{"compound": "NbGdO4 (110)", "space_group": "C2/c, no. 15", "system": "slab thickness = 9.6 Å", "method": "GGA-PBEsol", "surface energy [J/m²]": 1.1}